First-principles data

At the DFT-PBEsol level, Co2NiMgN (P4/mmm) shows a ΔE_f of -0.20 eV atom⁻¹.

At the MACE-MPA-0 (machine-learned potential) level, Zn₃SSe₂ (No. 156) shows a ΔE_f of -0.74 eV atom⁻¹.

According to BEEF-vdW, Mo₃WTi₄C₄ (No. 160) has a ΔE_f of -0.39 eV atom⁻¹.

At the WC level, YKSSe (No. 160) shows a ΔE_f of -1.87 eV atom⁻¹.

At the r2SCAN+rVV10 level, VTi₅ (No. 189) shows a ΔE_f of 0.08 eV atom⁻¹.

In the lab, SrAl2O4 (P21) shows a formation enthalpy of -554.98 kcal/mol (298 K). According to DFT (LDA), strontium aluminate (No. 4) (remark: doubtful: it includes the strain energy of another functional's geometry) has a ΔE_f of -3.42 eV atom⁻¹.

According to r2SCAN+SOC, VTaB₄ (No. 71) has a ΔE_f of -0.71 eV atom⁻¹.

According to r2SCAN+D4, LaAgTe₂ (No. 166) has a ΔE_f of -1.12 eV atom⁻¹.

At the optB88-vdW level, Al₅CuTi₂ (No. 65) shows a ΔE_f of -0.43 eV atom⁻¹.

According to DFT-HSE06, TaTiC (No. 160) has a ΔE_f of -0.70 eV atom⁻¹.

According to DFT-r2SCAN, InPd₂Zn (No. 225) has a ΔE_f of -0.56 eV atom⁻¹.

At the DFT-r2SCAN level, ZrKCs₂OF₅ (No. 107) shows a ΔE_f of -3.39 eV atom⁻¹.

At the AM05 level, Zn₂BeSe₃ (No. 44) (remark: doubtful: it includes the strain energy of another functional's geometry) shows a ΔE_f of -0.69 eV atom⁻¹.

According to TM, Zr₂Mg₃ (No. 166) has a ΔE_f of 0.03 eV atom⁻¹.

According to PET-MAD-S 1.6 (machine-learned potential), A15 Nb₃Si (No. 223) has a ΔE_f of -0.41 eV atom⁻¹.

At the DFT (LDA) level, GaInMn₆C₂ (No. 225) (remark: doubtful: it includes the strain energy of another functional's geometry) shows a ΔE_f of 0.19 eV atom⁻¹.

According to PET-MAD-S 1.6 (machine-learned potential), ZnAgYCa (No. 216) has a ΔE_f of -0.32 eV atom⁻¹.

At the DFT-HSE06 level, KSbO₂ (No. 15) shows a ΔE_f of -1.50 eV atom⁻¹.

According to optB88-vdW, Ta₂ZrHfGe₂ (No. 107) (remark: doubtful: it includes the strain energy of another functional's geometry) has a ΔE_f of -0.56 eV atom⁻¹.

At the MS2 level, PdPtY₂ (No. 225) shows a ΔE_f of -1.01 eV atom⁻¹.

At the rVV10 level, ScSb₃STe₅ (No. 6) shows a ΔE_f of -0.45 eV atom⁻¹.

According to DFT-HSE06, Zr3CuGa5 (P-62m) (remark: doubtful: it includes the strain energy of another functional's geometry) has a ΔE_f of -0.54 eV atom⁻¹.

At the DFT (LDA) level, Tl₄Rb₃KS₄ (No. 156) shows a ΔE_f of -0.78 eV atom⁻¹.

At the DFT-HSE06 level, LaAgZnIn (F-43m) (remark: doubtful: it includes the strain energy of another functional's geometry) shows a ΔE_f of -0.44 eV atom⁻¹.